| crystal | symmetry | system | functional | remark | result |
|---|---|---|---|---|---|
| Ag₃TeSe₃Br | R3m | point defect S(Se), 1 in every 12 substituted | DFT-PBEsol | - | calculated widest gap near the Fermi level 0.720 eV; calculated gap between filled and empty levels 0.720 eV |
| In2TeSe | R-3m | neutral Te vacancy, 28-atom cell, from the pure elements | DFT (LDA) | doubtful: it includes the strain energy of another functional's geometry | formation energy 1.73 eV |
| Sc₃NiAu₂ | P4/mmm | point defect Pt(Au), 1 in every 8 substituted | DFT (LDA) | doubtful: it includes the strain energy of another functional's geometry | substitution energy -0.80 eV |
| Mg₄Au₅Al | P4/mmm | (110) facet, thickness t = 9.2 Å | DFT-PBEsol | - | work function 4.26 eV |
| TiIr2RhAl4 | R-3m | - | PET-OMat-S (machine-learned potential) | not the ground state | shear modulus (Hill average) 59.25 GPa; Young's modulus (Hill average) 159.6 GPa; elastic constant C11 281.4 GPa; elastic constant C12 140.1 GPa; elastic constant C13 108.2 GPa; elastic constant C33 284.2 GPa |
| CaMgP₂Se₆ | R3 | - | r²SCAN+rVV10 | - | calculated band gap 2.48 eV |
| SrTl | - | (110) film, roughly 8 Å in thickness, outermost Sr sites occupied by Ba | DFT-HSE06 | - | work function 2.88 eV |
| D022 NbAl₃ | - | point defect Hf(Al) (site 1 of 2), 1 in every 27 substituted | DFT-PBEsol | - | density of states within about 0.4 eV of the Fermi level 0.213 states/eV per atom |
| Bi2SSeI2 | - | Te substituting for I (site 2 of 2) in a sheet, 1 in 12 | DFT-PBEsol | doubtful | ionization potential 5.98 eV |
| AgInBi | Immm | - | DFT-HSE06 | - | calculated band gap 0.00 eV |
| Ta₃Zn₂N | P4₁32 | point defect C(N), 1 in every 4 substituted | DFT-r2SCAN | - | substitution energy 1.36 eV |
| ZnIn₂MnO₆ | R3 | point defect Si(In) (site 1 of 2), 1 in every 8 substituted | AK13 | - | net spin moment of the cell 13 μB; largest spin moment on one atom 3.317 μB |
| In₄TeS | C2/m | - | PBEsol+D3(BJ) | - | calculated band gap 0.00 eV |
| ScZr₂Zn₆ | P6/mmm | - | DFT-PBEsol | - | lowest optical phonon at the zone centre (negative if imaginary) 104.4 cm⁻¹ |
| zircon-type LuVO₄ | - | point defect H(O), 1 in every 24 substituted | r²SCAN+D3(BJ) | - | net spin moment of the cell 1 μB; largest spin moment on one atom 0.687 μB |
| Ca₂Nb₂O₇ | C2/m | - | DFT-PBEsol | - | lowest optical phonon at the zone centre (negative if imaginary) 78.65 cm⁻¹ |
| Al₅Se₈ | F-43m | (001) facet, thickness t = 5.2 Å | DFT (LDA) | - | density of states within about 0.2 eV of the Fermi level 0.383 states/eV per atom |
| CaCo₂B₂N | I4/mmm | point defect P(N), 1 in every 5 substituted | DFT-r2SCAN | - | lattice constant a 3.551 Å; lattice constant c 10.27 Å; mean distance from the doped site to its 2 nearest neighbours 2.005 Å; change in volume per atom 4.876 % |
| PtAuGa2 | P-3m1 | Pd substituting for Au, 1 in 9 | DFT-r2SCAN | - | lattice constant a 3.903 Å; lattice constant c 5.397 Å; mean distance from the doped site to its 8 nearest neighbours 2.626 Å; change in volume per atom -0.718 % |
| CuSnBiTe₃ | P2₁/m | (010) facet, thickness t = 8.5 Å | DFT-PBEsol | - | surface energy 0.29 J/m2 |
| Mg2RhCoSb2 | Ibam | - | DFT-PBEsol | - | volume 18.5 Å³/atom |
| In₇GaP₆As₂ | P3m1 | point defect Sn(In) (site 7 of 7), 1 in every 21 substituted | DFT-PBEsol | doubtful | substitution energy 0.70 eV |
| IrPtSn₄ | P4/mmm | - | DFT-HSE06 | doubtful: it includes the strain energy of another functional's geometry | formation energy -0.48 eV/atom |
| IrWO₄ | I4₁md | - | SCAN | - | density of states within about 0.4 eV of the Fermi level 0.450 states/eV per atom |